1. GaSbO4 in Pnc2: PBEsol (remark: doubtful) CBM effective mass 0.21 m_0
2. Ca2Sc2O5 in P4/mmm: HSE06 computed band-gap energy 3.83 eV
3. Nb7Cr in I4/mmm: r²SCAN DOS within ~0.2 eV of EF 1.295 states/eV per atom, second-order elastic constant C11 201.6 GPa, second-order elastic constant C12 201.6 GPa, second-order elastic constant C13 139.0 GPa, second-order elastic constant C33 255.4 GPa, second-order elastic constant C44 3.08 GPa
4. Sr5PbS6 in P-31m: GAM V/N 28.7 A^3/atom
5. InGa5AsSb5 in P3m1: r²SCAN+D3(BJ) (remark: doubtful: it includes the strain energy of another functional's geometry) E_form -0.23 eV per atom
6. AuGeSb in F-43m, uniaxially strained by +1% along [110]: MACE-MPA-0 (machine-learned potential) total energy per atom referenced to zero strain 0.108 meV atom⁻¹, σ (uniaxial, tension positive) 0.141 GPa
7. CsKReBr6 in F-43m: LDA+U (remark: not the ground state; doubtful: the gap is so narrow that the bands may be inverted) directionally averaged hole effective mass (harmonic mean) 1.556 m_0
8. Ni5In2 in Cccm, +3% biaxial strain in the (001) plane: HSE06 computed band-gap energy 0.00 eV
9. C5N4 in R3c, +3% (11-20) biaxial strain, out-of-plane dimension fixed: HSE06+D3 computed band-gap energy 7.74 eV
10. Ga2SbAs in P-6m2: r²SCAN DOS within ~0.4 eV of EF 0.390 states/eV per atom
11. Ti4Ir2Co4NiPtAl4 in I-42m, uniaxially strained by -2% along [001]: r²SCAN net magnetic moment μ 0.37 Bohr magnetons per atom
12. hcp Mg in P63/mmc, +3% biaxial strain in the (0001) plane: PBEsol (remark: doubtful: the k-mesh, or the interpolation on it, may be too coarse) lowest zone-center optical phonon frequency (negative if imaginary) 130.2 1/cm